DFT results

Compound & Space group & Case & Functional & Remark & Electron-phonon resistivity at 300 K [μΩ cm] & experiment \\
\hline
Mo3IrRhAl3 & P3m1, No. 156 & - & r²SCAN & - & 56.5 & - \\
Y3LiAl3Ge2 & P-62m, No. 189 & - & r²SCAN & - & 34.4 & - \\
Ti4ZnInN2 & P-6m2, No. 187 & - & r²SCAN & - & 79.7 & - \\
LuZnAl & Imma, No. 74 & lattice parameters set to LaZnAl values & PBEsol & - & 27.1 & - \\
CaCu2SiAs & I4mm, No. 107 & - & r²SCAN & - & 12.8 & - \\
Ti2NbAlC2 & P3m1, No. 156 & - & PBEsol & - & 32.5 & - \\
Sr2CaCu & P4mm, No. 99 & lattice parameters set to Sr2CaAu values & r²SCAN & - & 22.1 & - \\
Hf2Ti2N3 & Imm2 & - & PBEsol & - & 31.6 & - \\
Ta4WMoCu2 & Amm2 & - & r²SCAN & - & 34.1 & - \\
ordered Ta2Ge0.5Si0.5 & I422, No. 97 & lattice parameters set to Hf4GeSi values & r²SCAN & - & 71.7 & - \\
CaF2-type CoSi2 & - & ε_biax = +2% in the (111) plane & PBEsol & - & 10.5 & unstrained CoSi2 (fluorite, Fm-3m): resistivity 15 μΩ cm (298 K, approximate) \\
TiZnAl2 & I4/mmm, No. 139 & - & r²SCAN & - & 18.5 & - \\
Au & Fm-3m & - & r²SCAN & - & 2.9 & resistivity 2.4 μΩ cm (fcc, 293 K) \\
WRh2Al & I4/mmm & - & PBEsol & doubtful & 67.6 & - \\
TaRh2Zn & I4/mmm & - & PBEsol & - & 12.1 & - \\
NbIrSi2 & Pmc21, No. 26 & - & PBEsol & - & 82.7 & - \\
β-Sn & - & +2.4% biaxial strain parallel to (100), zero out-of-plane strain & PBEsol & - & 13.2 & unstrained Sn (β (white tin), tetragonal, I41/amd): resistivity 11.5 μΩ cm (293 K) \\
La2ZnSi & Amm2, No. 38 & lattice parameters set to La2AlSi values & r²SCAN & doubtful & 137.6 & - \\
Sc2HfZnN & P4/mmm, No. 123 & - & PBEsol & - & 24.2 & - \\
TiNiSi4 & P4/mmm, No. 123 & ε_biax = +1.6% in the (100) plane & r²SCAN & - & 16.8 & - \\
Sc2InN & R-3m, No. 166 & - & PBEsol & - & 17.5 & - \\
PdAuAgIn & Pmmm, No. 47 & - & PBEsol & - & 8.9 & - \\
SrMgCu2Si2 & P-3m1, No. 164 & lattice parameters set to SrMgPt2Si2 values & PBEsol & - & 19.6 & - \\
SrPdSi3 & I4mm, No. 107 & - & r²SCAN & - & 22.2 & - \\
Ru2IrNi2Al5 & P4mm, No. 99 & under uniaxial strain of -3% in the [100] direction & PBEsol & - & 12.2 & - \\
Y2LiSb4 & P-4m2, No. 115 & lattice parameters set to Y2ZnSb4 values & PBEsol & - & 23.1 & - \\
VRu3 & Pm-3m, No. 221 & - & r²SCAN & - & 17.1 & - \\
HfMoB2 & Amm2, No. 38 & - & r²SCAN & - & 16.4 & - \\
Nb3TiC4 & Cmmm, No. 65 & - & r²SCAN & - & 23.0 & - \\
Hf3ZrN & Pm-3m & - & r²SCAN & - & 29.0 & - \\
ZrCuIn5 & P4/mmm, No. 123 & - & r²SCAN & - & 44.9 & - \\
Zr2InN & R-3m & on the lattice of Ti2InN & PBEsol & - & 14.2 & - \\